DFT results

r2SCAN-D4/SMD//B3LYP-D4 gives the aqueous cleavage of the Si-N bond of Si(NH2)2F-NHSiH3 (a cluster model of silicon nitride) by HF with acetic acid (3 further explicit waters, etchant at 1 mol/L, its parts already together, associative path) (remark: this method missed its lab check; in ωB97M-V/SMD it lies below a neighboring minimum, so is no barrier from that side) a Gibbs energy of the first transition state relative to the separated reactants (Si-F forms, 25 °C) of 3.6 kJ/mol, a Gibbs energy of the second transition state relative to the separated reactants (H transfer, 25 °C) of -62.5 kJ/mol and a Gibbs energy of the fourth transition state relative to the separated reactants (H transfer, 25 °C) of -94.5 kJ/mol.